DFT results

the reaction Ru(C2H5)(CO)2* → Ru(CO)2* + C2H5* on Ru(10-11) by harmonic transition-state theory on optB88-vdW//rev-vdW-DF2 (remark: the same calculation in rev-vdW-DF2 missed its lab check on barriers; the barrier may be far too high, as the path may not begin at the reactant's lowest pose) => log10(kf/s⁻¹) at 200 °C 8.7, log10(kf/s⁻¹) at 300 °C 9.6, log10(kf/s⁻¹) at 400 °C 10.2, log10 of the reverse reaction rate per site in s⁻¹ at unit coverages and 300 °C 7.9
reaction Ta(N(CH3)2)2(NH)* → Ta(N(CH3)2)2N* + H* on N-terminated ε-TaN(10-11) by harmonic transition-state theory on RPBE//rev-vdW-DF2 => log10(kf/s⁻¹) at 200 °C 4.2, log10(kf/s⁻¹) at 300 °C 5.8, log10(kf/s⁻¹) at 400 °C 6.8, log10 of the reverse reaction rate per site in s⁻¹ at unit coverages and 300 °C -1.6
splitting of adsorbed SiH₂N(CH₃)₂ into adsorbed SiHN(CH₃)₂ and one hydrogen adatom on the silicon-terminated (101̄1) plane of hexagonal MoSi₂ by harmonic transition-state theory on rev-vdW-DF2 (remark: this method missed its lab check on barriers; the surface itself rearranges) => log10(kf/s⁻¹) at 200 °C 13.0, log10(kf/s⁻¹) at 300 °C 13.1, log10(kf/s⁻¹) at 400 °C 13.1, log10 of the reverse reaction rate per site in s⁻¹ at unit coverages and 300 °C 8.4
surface decomposition of SiCl₂OCH(CH₃)₂* to SiClOCH(CH₃)₂* + Cl* on the Si termination of TiSi₂(111) in the C54 phase by harmonic transition-state theory on RPBE//rev-vdW-DF2 => log10(kf/s⁻¹) at 200 °C 8.8, log10(kf/s⁻¹) at 300 °C 9.5, log10(kf/s⁻¹) at 400 °C 10.0, log10 of the reverse reaction rate per site in s⁻¹ at unit coverages and 300 °C 10.3
the reaction Al(Me-amd)Cl2* → Al(Me-amd)Cl* + Cl* on Al/Ni-terminated NiAl(110), Me-amd: N,N'-dimethylacetamidinate by harmonic transition-state theory on optB88-vdW//rev-vdW-DF2 (remark: the same calculation in rev-vdW-DF2 missed its lab check on barriers; the saddle has no imaginary mode on a rigid slab; close to its periodic image, so may depend on the cell's size; DFT didn't follow the whole path) => log10(kf/s⁻¹) at 200 °C 10.3, log10(kf/s⁻¹) at 300 °C 11.0, log10(kf/s⁻¹) at 400 °C 11.5, log10 of the reverse reaction rate per site in s⁻¹ at unit coverages and 300 °C 13.1, log10 of the reactive sticking probability at 300 °C 0.0
the reaction Cu(hfac)(vtms)* → Cu(hfac)* + vtms* on Al-terminated θ-CuAl2(001) precovered with 5.5 CH3 per nm², 1.83 nm² cell, hfac: hexafluoroacetylacetonate, vtms: vinyltrimethylsilane, SiC5H12 by harmonic transition-state theory on rev-vdW-DF2 (remark: this method missed its lab check on clean surfaces' barriers; the surface itself rearranges; the layer rearranges into a higher form than its reference, and a lower one may exist; it may split as it lands; the saddle has no imaginary mode on a rigid slab; may be too fast, as any rise to the separated fragments isn't counted; further bonds break past the saddle) => log10(kf/s⁻¹) at 200 °C 2.1, log10(kf/s⁻¹) at 300 °C 4.2, log10(kf/s⁻¹) at 400 °C 5.7
the reaction Ir(CH2CHCH2)* → Ir* + CH2CHCH2* on Ir(111) by harmonic transition-state theory on optB88-vdW//rev-vdW-DF2 (remark: the same calculation in rev-vdW-DF2 missed its lab check on barriers) => log10(kf/s⁻¹) at 200 °C 0.7, log10(kf/s⁻¹) at 300 °C 2.6, log10(kf/s⁻¹) at 400 °C 4.0, log10 of the reverse reaction rate per site in s⁻¹ at unit coverages and 300 °C 8.1
surface step RhH(CO)₄* + O* → RhH(CO)₃* + CO₂* on the (111) face of rhodium by harmonic transition-state theory on optB88-vdW//rev-vdW-DF2 (remark: the same calculation in rev-vdW-DF2 missed its lab check on barriers; a bond is so stretched that an adsorbate may be little more than its pieces; the barrier may be far too high, as the path may not begin at the reactant's lowest pose; only an estimate, as no saddle converged) => log₁₀(k1/s⁻¹), forward step, per site with θ = 1 for each adsorbed reactant, T = 200 °C -1.2, log₁₀(k1/s⁻¹), forward step, per site with θ = 1 for each adsorbed reactant, T = 300 °C 1.3, log₁₀(k1/s⁻¹), forward step, per site with θ = 1 for each adsorbed reactant, T = 400 °C 3.0
surface reaction SiHF₃_ads → SiF₃_ads + H_ads on single-crystal Mo(110) by harmonic transition-state theory on optB88-vdW//rev-vdW-DF2 (remark: the same calculation in rev-vdW-DF2 missed its lab check on barriers; it probably has a faster way to split; no saddle, as the path falls straight to the products) => log10(kf/s⁻¹) at 200 °C 12.2, log10(kf/s⁻¹) at 300 °C 12.2, log10(kf/s⁻¹) at 400 °C 12.2, log10 of the reverse reaction rate per site in s⁻¹ at unit coverages and 300 °C -0.2, log10 of the reactive sticking probability at 300 °C -0.8
the reaction CH3N(CH2)CCHN(CH2)CH2* → CH3N(CH)CCHN(CH2)CH2* + H* on Ni-terminated δ-Ni2Si(100) (axes b < a < c) by harmonic transition-state theory on r²SCAN+rVV10//rev-vdW-DF2 (remark: the same calculation in rev-vdW-DF2 missed its lab check on barriers) => log10(kf/s⁻¹) at 200 °C 8.4, log10(kf/s⁻¹) at 300 °C 9.2, log10(kf/s⁻¹) at 400 °C 9.7, log10 of the reverse reaction rate per site in s⁻¹ at unit coverages and 300 °C 9.8
SiHOC(CH₃)(CHC(CH₃)(O))_ad → acac_ad + SiH_ad on CoSi₂(111) (Si termination), acac: acetylacetonate by harmonic transition-state theory on rev-vdW-DF2 (remark: this method missed its lab check on barriers; the barrier may be too low, as DFT didn't follow the whole path) => log10(kf/s⁻¹) at 200 °C 1.2, log10(kf/s⁻¹) at 300 °C 3.3, log10(kf/s⁻¹) at 400 °C 4.8, log10 of the reverse reaction rate per site in s⁻¹ at unit coverages and 300 °C 4.9
C5H6(ad) → C5H5(ad) + H(ad) on Mo₃Si(110) (Si-terminated) by harmonic transition-state theory on r²SCAN+rVV10//rev-vdW-DF2 (remark: the same calculation in rev-vdW-DF2 missed its lab check on barriers) => log10(kf/s⁻¹) at 200 °C 5.5, log10(kf/s⁻¹) at 300 °C 6.9, log10(kf/s⁻¹) at 400 °C 8.0, log10 of the reverse reaction rate per site in s⁻¹ at unit coverages and 300 °C 8.7, log10 of the reactive sticking probability at 300 °C -0.1
surface step WOF₄* + B* → WOF₃* + BF* on the (110) face of tungsten by harmonic transition-state theory on RPBE//rev-vdW-DF2 => log₁₀(k1/s⁻¹), forward step, per site with θ = 1 for each adsorbed reactant, T = 200 °C 5.0, log₁₀(k1/s⁻¹), forward step, per site with θ = 1 for each adsorbed reactant, T = 300 °C 6.5, log₁₀(k1/s⁻¹), forward step, per site with θ = 1 for each adsorbed reactant, T = 400 °C 7.5, log10 of the reverse reaction rate per site in s⁻¹ at unit coverages and 300 °C -6.1
*CH₃Cl → *CH₃ + *Cl on NiSi₂(111) (Si-terminated) by harmonic transition-state theory on rev-vdW-DF2 (remark: this method missed its lab check on barriers) => log10(kf/s⁻¹) at 200 °C 3.4, log10(kf/s⁻¹) at 300 °C 4.8, log10(kf/s⁻¹) at 400 °C 5.9, log10 of the reverse reaction rate per site in s⁻¹ at unit coverages and 300 °C -12.6, log10 of the reactive sticking probability at 300 °C -7.5
surface reaction TiCl₄* + AlCl₂* → AlCl₃* + TiCl₃* on the Al-terminated γ-TiAl(110) surface by harmonic transition-state theory on rev-vdW-DF2 (remark: this method missed its lab check on barriers) => log₁₀(k1/s⁻¹), forward step, per site with θ = 1 for each adsorbed reactant, T = 200 °C 8.4, log₁₀(k1/s⁻¹), forward step, per site with θ = 1 for each adsorbed reactant, T = 300 °C 9.1, log₁₀(k1/s⁻¹), forward step, per site with θ = 1 for each adsorbed reactant, T = 400 °C 9.6, log10 of the reverse reaction rate per site in s⁻¹ at unit coverages and 300 °C 11.4
the reaction SiCl3CH3* → SiCl2CH3* + Cl* on Ni/Si-terminated NiSi(111) by harmonic transition-state theory on r²SCAN+rVV10//rev-vdW-DF2 (remark: the same calculation in rev-vdW-DF2 missed its lab check on barriers) => log10(kf/s⁻¹) at 200 °C 5.3, log10(kf/s⁻¹) at 300 °C 6.5, log10(kf/s⁻¹) at 400 °C 7.3, log10 of the reverse reaction rate per site in s⁻¹ at unit coverages and 300 °C -6.6, log10 of the reactive sticking probability at 300 °C -5.9
loss of one H atom from adsorbed CH₃C(CH₃)O to the N/Ti-terminated TiN(100) surface, leaving CH₃C(CH₂)O* and H* by harmonic transition-state theory on rev-vdW-DF2 (remark: this method missed its lab check on barriers) => log10(kf/s⁻¹) at 200 °C 4.7, log10(kf/s⁻¹) at 300 °C 6.3, log10(kf/s⁻¹) at 400 °C 7.4, log10 of the reverse reaction rate per site in s⁻¹ at unit coverages and 300 °C 5.3, log10 of the reactive sticking probability at 300 °C -4.1
reaction Ni(acac)* + O* → Ni* + CH3C(O)2CHC(CH3)O* on Ni(111), acac: acetylacetonate by harmonic transition-state theory on rev-vdW-DF2 (remark: this method missed its lab check on barriers; only an estimate, as no saddle converged) => log₁₀(k1/s⁻¹), forward step, per site with θ = 1 for each adsorbed reactant, T = 200 °C -6.8, log₁₀(k1/s⁻¹), forward step, per site with θ = 1 for each adsorbed reactant, T = 300 °C -3.6, log₁₀(k1/s⁻¹), forward step, per site with θ = 1 for each adsorbed reactant, T = 400 °C -1.3, log10 of the reverse reaction rate per site in s⁻¹ at unit coverages and 300 °C 10.1
*Ti(C₂H₄)Br₃ → *TiBr₃ + *C₂H₄ on the Al-terminated (110) facet of Al₃Ti by harmonic transition-state theory on optB88-vdW//rev-vdW-DF2 (remark: the same calculation in rev-vdW-DF2 missed its lab check on barriers) => log10(kf/s⁻¹) at 200 °C 8.1, log10(kf/s⁻¹) at 300 °C 9.1, log10(kf/s⁻¹) at 400 °C 9.7
reaction Sc(C₂H₅)I₂* + H* → ScI₂* + C₂H₆* on the Al/Sc-terminated Al₃Sc(111) surface by harmonic transition-state theory on r²SCAN+rVV10//rev-vdW-DF2 (remark: the same calculation in rev-vdW-DF2 missed its lab check on barriers; the saddle is only one stage's, and another may be higher; DFT didn't follow the whole path) => log₁₀(k1/s⁻¹), forward step, per site with θ = 1 for each adsorbed reactant, T = 200 °C 4.9, log₁₀(k1/s⁻¹), forward step, per site with θ = 1 for each adsorbed reactant, T = 300 °C 6.4, log₁₀(k1/s⁻¹), forward step, per site with θ = 1 for each adsorbed reactant, T = 400 °C 7.5, log10 of the reverse reaction rate per site in s⁻¹ at unit coverages and 300 °C 7.5